According to HSE, AgAlHBr₃ (No. 1) has an enthalpy of formation of -0.80 eV/atom.

According to r²SCAN, Lu₂ScAgO₆ (No. 2) has a 50th-percentile optical transition energy of 6.003 eV.

According to PBEsol+DMFT, CrPt₅As (No. 123) has a maximum dynamically screened moment of a d shell in the paramagnetic state of 3.601 Bohr magnetons and a largest instantaneous d-shell magnetic moment of 3.821 Bohr magnetons.

According to MS-PBEl, orthorhombic CrB has a DOS within ~0.2 eV of E_F of 0.596 states/eV per atom and a Fermi velocity averaged over the Fermi surface of 3.614 10⁵ m/s.

At the rVV10 level, MnFe4Co2Pt (I4/mmm) shows a calculated energy band gap of 0.00 eV.

At the GGA-PBEsol level, WRuCo (P63/mmc) shows an enthalpy of formation of -0.04 eV/atom.

According to rVV10, TaHf₂S₂Se₄ (No. 8) has a DOS within ~0.2 eV of E_F of 0.429 states/eV per atom, a G_VRH of 25.32 GPa, a polycrystalline Young's modulus (Hill) of 62.45 GPa and a polycrystalline Poisson's ratio ν (Hill average) of 0.233.

According to GGA-PBEsol, Sc₄RuNi₂Zn (No. 166) has a bulk modulus B of 115 GPa.

According to MACE-MPA-0 (machine-learned potential), Ti₃V₂Cr₃ (No. 71) has a cell volume per atom of 13.9 A^3/atom.

At the LDA level, F (No. 69) shows a cell volume per atom of 10.4 A^3/atom.

According to AM05, La₁₀Ag₈ZnCu (No. 139) has a DOS within ~0.4 eV of E_F of 1.101 states/eV per atom.

According to HSE, TaSn₃S₂Se₆ (No. 10) has a calculated energy band gap of 0.00 eV.

According to HSE, Ag₂SnWO₆ (No. 146) has a cell volume per atom of 13.9 A^3/atom.

According to r²SCAN, ThRhAs (No. 216) has a directionally averaged hole effective mass (harmonic mean) of 0.220 m0, a G_VRH of 33.32 GPa, a polycrystalline Young's modulus (Hill) of 92.04 GPa, an elastic stiffness coefficient c11 of 194.2 GPa and an elastic stiffness coefficient c12 of 96.46 GPa.

According to r²SCAN, In₅Ga₃As₅Sb₃ (No. 160) (-1.2% biaxial strain parallel to (0001)) has a lattice parameter a of 4.278 angstrom, a lattice constant c of 85.83 angstrom, a ρ_calc of 5.577 g/cc, an avg. NN distance r_NN of 2.599 angstrom, a minimum first-shell distance around As of 2.459 angstrom and a first-shell As bond distance (max.) of 2.657 angstrom.

According to r2SCAN-L, Fe₄Ni₂GaGe (No. 115) has a DOS within ~0.2 eV of E_F of 0.458 states/eV per atom, a spin polarization near the Fermi level of -10.34 % and a largest on-site spin moment of 2.714 Bohr magnetons.

According to HSE, BaFe2As4O14 (C2/c) (on the lattice of BaFe2P4O14) has a largest on-site spin moment of 4.196 Bohr magnetons.

At the PET-MAD-S 1.6 (machine-learned potential) level, V₂WSiGe₅ (No. 1) ([010] axis strained uniaxially by -3.6%) shows an E(ε) − E(0) of 17.95 meV atom⁻¹ and a uniaxial tensile stress (negative in compression) of -11.76 GPa.

At the LDA level, Mn₂Co₃GaS₈ (No. 166) (remark: not the ground state) shows a magnetic moment per atom of 0.66 μB/atom.

According to rMS-RPBEl, LuRuZn4 (F-43m) has an enthalpy of formation of -0.30 eV/atom.

According to GGA-PBEsol, Mo₂RhNi (No. 59) (+1.5% biaxial strain parallel to (001)) has a DOS within ~0.2 eV of E_F of 0.702 states/eV per atom, an E(ε) − E(0) of 9.245 meV atom⁻¹ and an avg. in-plane stress (+ = tension) of 7.198 GPa.

At the GGA-PBEsol level, InAl₅As₃P₃ (No. 156) ([11-20] axis strained uniaxially by -1.5%) shows a calculated direct gap E_g,dir of 1.083 eV.

At the HISS level, MoCrSb₄ (No. 8) (ε_biax = +2.4% in the (001) plane, all other strains zero) shows a calculated energy band gap of 0.00 eV.

At the HSE level, CaZrSe₃ (No. 62) (at the lattice parameters of SrZrSe₃) shows a calculated direct gap E_g,dir of 1.247 eV.